First-principles data

According to RPBE, the (001) alpha-molybdenum disilicide surface (I4/mmm, #139) (slab: large) has a DFT-RPBE adsorption energy E_ads of O of -0.11 eV.
At the the study of adsorption in HSE06+D4 (starting from r²SCAN's structures) level, the (010) orthorhombic molybdenum monoboride surface shows a ΔE_ads(CO) at the HSE06-D4 level of -1.894 eV.
At the r2SCAN level, UGaGe2 (P4/mmm) shows a cell volume per atom of 19 A^3/atom.
According to r2SCAN, the (011) CrVO4-type indium vanadate surface has a H2O adsorption energy of -1.27 eV.
At the HSE06 level, La8V7WO32 (P1) shows a formation energy of -3.1 eV per atom.
At the HSE06 level, Bi4O4Te3 (Amm2, #38) shows a computed bandgap energy of 0.0 eV.
At the r2SCAN level, Rh5Pb3 (Pbam, #55) shows a bulk modulus K of 160 GPa.
At the r2SCAN level, the (100) DyNiSi2 surface (Cmcm, #63) (no spin) shows a surface energy of 1.7 J m-2.